Simulation summary

1. a-InGaZnO4 model prepared by cooling at 3 K/ps, O atom (bonded to 3 Ga and 1 Zn; 2.46 Å from the defect) at an O vacancy holding one H (charge -1; as H on metal; the missing O was bonded to 1 Ga and 3 Zn; nearest metals Zn at 2.0 Å, Ga at 2.0 Å, In at 2.1 Å, Zn at 2.8 Å and Ga at 2.9 Å): HSE06 on r²SCAN geometries (remark: such values missed their lab check; a learned potential made the glass; metals trap two of the electrons, and in HSE06 such forms are almost never as stable as charge +1) NQCC C_Q for ¹⁷O -3.26 MHz